Calculated properties

| Compound | Symmetry | Case | Method | Remark | Result |
|---|---|---|---|---|---|
| La2Ir3Ge5 | Ibam, no. 72 | (021) surface, terminated by La2Ir3Ge5 over La2Ir3Ge5 | DFT-r2SCAN | - | shift of the outer La atoms toward the vacuum, relative to the slab midplane -0.08 Å |
| quartz-type GeO2 | - | vacancy–vacancy complex (V_Ge–V_O) | DFT-r2SCAN | the host may rearrange around v_Ge–v_O(0); v_Ge–v_O(0) may not be converged; v_Ge–v_O can rearrange into a lower defect | transition level ε(+/0) measured from the VBM 1.26 eV; transition level ε(0/2-) measured from the VBM 2.83 eV |
| Ag2CdGeTe2Se2 | C2, no. 5 | N substitutional on Te, in the growth limit that most favours this defect | r²SCAN+rVV10 with HSE06 band edges | - | defect formation energy E^f for a mid-gap Fermi level 3.28 eV |
| CaMg2Bi2 | P-3m1, no. 164 | C substitutional on Bi | r²SCAN+rVV10 with HSE06 band edges | - | transition level ε(0/-) measured from the VBM 0.01 eV; transition level ε(0/-) measured down from the CBM 1.10 eV |
| Cu4CdZnSn2S8 | P-42m, no. 111 | F substitutional on S, Wyckoff position 4n (0.26, 0.26, 0.14), chemical-potential limit that minimizes the defect formation energy | r²SCAN with HSE06 band edges | - | defect formation energy E^f for a mid-gap Fermi level 1.03 eV |
| Ti7TaC8 | Fm-3m | (111) surface, ending in half a plane of Ti over 4 C | DFT-r2SCAN | - | E_vac − EF 2.68 eV |
| MgCdSi2As4 | I-4, no. 82 | Si vacancy, 2d position, fractional coordinates 0, 0.5, 0.75 | r²SCAN with HSE06 band edges | further charges may be stable | transition level ε(2+/+) measured from the VBM 0.52 eV; transition level ε(2+/+) measured down from the CBM 1.36 eV; transition level ε(+/0) measured from the VBM 0.53 eV; transition level ε(+/0) measured down from the CBM 1.35 eV; transition level ε(0/3-) measured from the VBM 1.33 eV; transition level ε(0/3-) measured down from the CBM 0.56 eV |
| Sr4SbAsO | I4mm, no. 107 | O vacancy | r²SCAN+rVV10 with HSE06 band edges | further charges may be stable | transition level ε(2+/+) measured from the VBM 0.03 eV; transition level ε(2+/+) measured down from the CBM 1.71 eV; transition level ε(+/0) measured from the VBM 1.48 eV; transition level ε(+/0) measured down from the CBM 0.26 eV |